Task: estimate the r2SCAN-L result for P_O in spinel Mg2VO4 (1/16 substitution).
Answer: electronic DOS in a window of about ±0.4 eV centered on the Fermi energy 0.258 states/eV per atom, spin polarization around the Fermi energy 98.64 %, total magnetization of the cell 3 μ_B and largest local magnetic moment (spin contribution) 1.168 μ_B

Task: estimate the DFT-r2SCAN result for Y_La in La6RhCo2 (P-31m) (1/18 substitution).
Answer: electronic DOS in a window of about ±0.4 eV centered on the Fermi energy 0.883 states/eV per atom

Task: estimate the DFT (LDA) result for VW2TaS8 (P3m1).
Answer: electronic DOS in a window of about ±0.4 eV centered on the Fermi energy 0.366 states/eV per atom, spin polarization around the Fermi energy -1.86 % and largest local magnetic moment (spin contribution) 0.359 μ_B

Q: What does DFT-HSE06 give for neutral Zn_Ca (9-fold site) in Ca3Ni2Zn2Sb4 (P-3m1) (supercell size: 33 atoms)?
A: The electronic DOS in a window of about ±0.4 eV centered on the Fermi energy is 0.364 states/eV per atom.

Task: estimate the vdW-DF-C09 result for Sc4CN (P2/m).
Answer: electronic DOS in a window of about ±0.4 eV centered on the Fermi energy 0.797 states/eV per atom

Q: What does rVV10 give for Br_S (site 2 of 2) in Hf3TiS4Se4 (P-3m1) (1/12 substitution)?
A: The electronic DOS in a window of about ±0.4 eV centered on the Fermi energy is 0.284 states/eV per atom.

Q: What does HSE12 give for Pt_Ti in B11 TiAu (P4/nmm) (1/16 substitution)?
A: The electronic DOS in a window of about ±0.4 eV centered on the Fermi energy is 0.365 states/eV per atom.

Task: estimate the DFT-HSE06 result for neutral V_Ge (site 1 of 2) in Y2Ge (P31m) (supercell size: 27 atoms).
Answer: electronic DOS in a window of about ±0.4 eV centered on the Fermi energy 0.927 states/eV per atom

Q: What does DFT-HSE06 give for neutral In_Ca in CaIn2Bi (P4/mmm) (supercell size: 32 atoms)?
A: The electronic DOS in a window of about ±0.4 eV centered on the Fermi energy is 0.393 states/eV per atom.

Q: What does DFT-PBEsol give for Lu_Nb in Nb3Se4 (P63/m) (1/12 substitution)?
A: The electronic DOS in a window of about ±0.4 eV centered on the Fermi energy is 0.387 states/eV per atom.

Task: estimate the HSE12s result for Ru substituting for Fe in ScMnFe4 (F-43m) (1 in 16) (remark: doubtful: the run may have ended in a false, metastable or unconverged electronic or spin state).
Answer: electronic DOS in a window of about ±0.4 eV centered on the Fermi energy 0.548 states/eV per atom, spin polarization around the Fermi energy -34.86 %, total magnetization of the cell 61.75 μ_B and largest local magnetic moment (spin contribution) 4.494 μ_B

Task: estimate the DFT-HSE06 result for a neutral Ti vacancy (site 3 of 3) in Ti4Mo3Al9 (P4/mmm) (32-atom cell).
Answer: electronic DOS in a window of about ±0.4 eV centered on the Fermi energy 0.419 states/eV per atom

Q: What does DFT-r2SCAN give for La3NiAl5 (P31m)?
A: The electronic DOS in a window of about ±0.4 eV centered on the Fermi energy is 0.608 states/eV per atom.

Task: estimate the DFT-r2SCAN result for MoIrSi (Pnma).
Answer: electronic DOS in a window of about ±0.4 eV centered on the Fermi energy 0.669 states/eV per atom

Task: estimate the DFT-HSE06 result for neutral O_i in Ta2W3MoN6 (Cm) (supercell size: 36 atoms).
Answer: electronic DOS in a window of about ±0.4 eV centered on the Fermi energy 0.314 states/eV per atom

Task: estimate the DFT-PBEsol result for Ir_Ru (site 2 of 3) in Ca2Ru3O8 (P1) (1/6 substitution) (remark: doubtful: the moment doesn't fit the electron count, so bands are partly filled on this k-mesh).
Answer: electronic DOS in a window of about ±0.4 eV centered on the Fermi energy 0.520 states/eV per atom, spin polarization around the Fermi energy -2.79 %, total magnetization of the cell 1.156 μ_B and largest local magnetic moment (spin contribution) 0.733 μ_B